Ge2Sc2S5, atomically thin sheet
functional: HSE06
ionization energy: 6.3 eV

rock-salt TiN in Fm-3m, +1.5% uniaxial strain along [111], other dimensions held
functional: PET-OMAD-S (machine-learned potential)
energy relative to the unstrained cell: 3.026 meV/atom
uniaxial stress, positive in tension: 6.879 GPa

SnMgO2, sheet
functional: revPBE+D3(BJ)
remark: doubtful
electron affinity: 1.1 eV

ordered InP0.4As0.6 in Imm2, no. 44
functional: GFN1-xTB (tight binding)
bulk modulus: 58 GPa

RbCuTiN2 in P-4m2, no. 115, -0.75% uniaxial strain along [001]
functional: LDA
theoretical smallest direct gap: 1.200 eV

NbWS2Se2, atomically thin sheet, +0.75% biaxial strain in its plane
functional: LDA
density of states within about 0.2 eV of the Fermi level: 0.490 states/eV per atom

WCu5 in P6_322, no. 182, at 9 GPa
functional: WC
volume: 12 Å³/atom

indium(III) telluride, atomically thin sheet
functional: PBE+D3(BJ)
lowest optical phonon at the zone centre (negative if imaginary): -47.67 cm⁻¹